Compound & Functional & Remark & Result \\
\hline
amorphous silicon zirconium oxynitride (Si$_{0.92}$Zr$_{0.08}$O$_{0.225}$N$_{1.183}$) & r²SCAN with HSE06's shift & a learned potential made the glass & calculated Tauc gap 3.469 eV; refractive index at 633 nm 2.019 \\
a-Se$_{0.53}$Sb$_{0.21}$In$_{0.2}$Ge$_{0.06}$ & r²SCAN with HSE06's shift & a learned potential made the glass; this method failed a lab check: Tauc gap, between like materials & calculated Tauc gap 1.029 eV \\
amorphous Ge44Sb25Te18Se13 & r²SCAN with HSE06's shift & a learned potential made the glass; this method failed a lab check: Tauc gap, between like materials & calculated Tauc gap 0.406 eV \\
a-Ti$_{0.68}$Nb$_{0.32}$O$_{2.16}$ & r²SCAN with HSE06's shift & a learned potential made the glass & calculated Tauc gap 4.067 eV; refractive index at 633 nm 2.346 \\
amorphous silicon zirconium oxynitride (Si$_{0.75}$Zr$_{0.25}$O$_{0.687}$N$_{0.875}$) & r²SCAN with HSE06's shift & a learned potential made the glass & calculated Tauc gap 3.876 eV; refractive index at 633 nm 1.998 \\
amorphous Ge13Se52Te35 & r²SCAN with HSE06's shift & a learned potential made the glass; this method failed a lab check: Tauc gap, between like materials & calculated Tauc gap 0.963 eV \\
a-Si$_{0.58}$Ca$_{0.23}$B$_{0.12}$Al$_{0.07}$O$_{1.68}$ & r²SCAN with HSE06's shift & a learned potential made the glass & calculated Tauc gap 6.829 eV; refractive index at 633 nm 1.547 \\
a-Ti$_{0.89}$Ta$_{0.11}$O$_{2.06}$ & r²SCAN with HSE06's shift & a learned potential made the glass & calculated Tauc gap 4.091 eV; refractive index at 633 nm 2.397 \\
a-Ta$_{0.65}$Al$_{0.19}$Si$_{0.16}$O$_{2.23}$ & r²SCAN with HSE06's shift & a learned potential made the glass & calculated Tauc gap 4.854 eV; refractive index at 633 nm 1.923 \\
amorphous B62Si22Zn16 oxide & r²SCAN with HSE06's shift & a learned potential made the glass & calculated Tauc gap 6.082 eV; refractive index at 633 nm 1.506 \\
a-Te$_{0.38}$Ge$_{0.34}$Sb$_{0.28}$ & r²SCAN with HSE06's shift & a learned potential made the glass; this method failed a lab check: Tauc gap, between like materials & calculated Tauc gap 0.302 eV \\
amorphous silicon boron oxynitride (Si$_{0.59}$B$_{0.41}$O$_{1.283}$N$_{0.341}$) & r²SCAN with HSE06's shift & a learned potential made the glass & calculated Tauc gap 6.283 eV; refractive index at 633 nm 1.564 \\
a-Si$_{0.55}$Ge$_{0.34}$Ca$_{0.11}$O$_{1.89}$ & r²SCAN with HSE06's shift & a learned potential made the glass & calculated Tauc gap 5.579 eV; refractive index at 633 nm 1.567 \\
a-Ge$_{0.48}$Se$_{0.32}$As$_{0.2}$ & r²SCAN with HSE06's shift & a learned potential made the glass; this method failed a lab check: Tauc gap, between like materials & calculated Tauc gap 0.488 eV \\
amorphous Sb18Ge17Te65 & r²SCAN with HSE06's shift & a learned potential made the glass; this method failed a lab check: Tauc gap, between like materials & calculated Tauc gap 0.438 eV \\
amorphous As19Ge11Se70 & r²SCAN with HSE06's shift & a learned potential made the glass; this method failed a lab check: Tauc gap, between like materials & calculated Tauc gap 1.711 eV \\
amorphous Hf62Al23Si15 oxide & r²SCAN with HSE06's shift & a learned potential made the glass & calculated Tauc gap 5.709 eV; refractive index at 633 nm 1.939 \\
a-Ti$_{0.42}$Te$_{0.58}$O$_x$ & r²SCAN with HSE06's shift & a learned potential made the glass & calculated Tauc gap 3.572 eV; refractive index at 633 nm 2.255 \\
a-Hf$_{0.67}$Lu$_{0.18}$Ta$_{0.09}$La$_{0.06}$O$_{1.93}$ & r²SCAN with HSE06's shift & a learned potential made the glass & calculated Tauc gap 5.314 eV; refractive index at 633 nm 2.079 \\
amorphous Ta52Al25La23 oxide & r²SCAN with HSE06's shift & a learned potential made the glass & calculated Tauc gap 4.974 eV; refractive index at 633 nm 1.992 \\
amorphous La51Hf49 oxynitride with 12% N & r²SCAN with HSE06's shift & a learned potential made the glass & calculated Tauc gap 3.992 eV; refractive index at 633 nm 2.156 \\
a-Hf$_{0.58}$Si$_{0.24}$La$_{0.18}$O$_{1.91}$ & r²SCAN with HSE06's shift & a learned potential made the glass & calculated Tauc gap 5.788 eV; refractive index at 633 nm 1.947 \\
amorphous Al71Si29 oxide & r²SCAN with HSE06's shift & a learned potential made the glass & calculated Tauc gap 5.942 eV; refractive index at 633 nm 1.619 \\
amorphous As7Se93 & r²SCAN with HSE06's shift & a learned potential made the glass; this method failed a lab check: Tauc gap, between like materials & calculated Tauc gap 1.531 eV \\
amorphous silicon strontium calcium oxynitride (Si$_{0.5}$Sr$_{0.4}$Ca$_{0.1}$O$_{0.83}$N$_{0.447}$) & r²SCAN with HSE06's shift & a learned potential made the glass & calculated Tauc gap 4.632 eV; refractive index at 633 nm 1.811 \\
amorphous aluminum silicon boron oxynitride (Al$_{0.49}$Si$_{0.33}$B$_{0.18}$O$_{0.85}$N$_{0.543}$) & r²SCAN with HSE06's shift & a learned potential made the glass & calculated Tauc gap 5.302 eV; refractive index at 633 nm 1.775 \\
a-Ta$_{0.58}$Al$_{0.42}$O$_{2.08}$ & r²SCAN with HSE06's shift & a learned potential made the glass & calculated Tauc gap 4.969 eV; refractive index at 633 nm 1.908 \\
a-Zr$_{0.76}$Ta$_{0.13}$Nb$_{0.11}$O$_{2.12}$ & r²SCAN with HSE06's shift & a learned potential made the glass & calculated Tauc gap 4.699 eV; refractive index at 633 nm 2.175 \\
a-Y$_{0.9}$Hf$_{0.1}$O$_{1.55}$ & r²SCAN with HSE06's shift & a learned potential made the glass & calculated Tauc gap 5.337 eV; refractive index at 633 nm 1.996 \\
amorphous Si50Te50 & r²SCAN with HSE06's shift & a learned potential made the glass; this method failed a lab check: Tauc gap, between like materials & calculated Tauc gap 1.000 eV \\
amorphous silicon yttrium oxynitride (Si$_{0.72}$Y$_{0.28}$O$_{0.674}$N$_{0.791}$) & r²SCAN with HSE06's shift & a learned potential made the glass & calculated Tauc gap 4.424 eV; refractive index at 633 nm 1.966 \\
a-Te$_{0.71}$Ge$_{0.19}$As$_{0.1}$ & r²SCAN with HSE06's shift & a learned potential made the glass; this method failed a lab check: Tauc gap, between like materials & calculated Tauc gap 0.640 eV \\